Calculated properties

1. crystal of WSe<sub>2</sub> grown at anion share 0.8 and a temperature of 1100 °C, with niobium doping of 10^20.3 per cm³: HSE06 defect energies in mass action log10 of the holes per cm³ 20.30, supersaturation -0.361 eV
2. CaGe<sub>2</sub>La<sub>2</sub>Pt (P2<sub>1</sub>/m, #11): r2SCAN meta-GGA formation energy -1.0 eV per atom
3. KNdTe<sub>2</sub> (R-3m, #166): r²SCAN+rVV10 formation energy -1.7 eV per atom
4. Cr(III)-doped Rb<sub>2</sub>LiGaF<sub>6</sub> pressurized to 7 GPa: VASP and PySCF (embedded CASSCF) ²E level 2.439 eV, ⁴T2 absorption 1.856 eV, Stokes shift of ⁴T2 0.324 eV, emission energy 1.532 eV
5. BrNbO<sub>2</sub> (P2<sub>1</sub>/m, #11): r²SCAN+D4 formation energy -2.4 eV per atom
6. Br<sub>6</sub>Na<sub>3</sub>Sc (P-31c, #163): HSE06 hybrid DFT magnetic moment 0.0 μB per atom
7. C<sub>4</sub>Hf<sub>2</sub>Mo<sub>2</sub>Nb(31-2) (C2/m, #12): RPBE adsorption energy of H by RPBE -0.59 eV, adsorption energy of N by RPBE -0.99 eV, adsorption energy of H less that of N by RPBE 0.39 eV
8. 1% tensile-strained H/Si<sub>1</sub>Ge<sub>2</sub>Si<sub>1</sub>/methyl film with a sheet electron concentration of 19×10¹² cm⁻²: Quantum ESPRESSO (PBE, charged gate) Stark shift of the gap -9 meV, gate voltage 2.48 V, capacitance-equivalent thickness 1.65 nm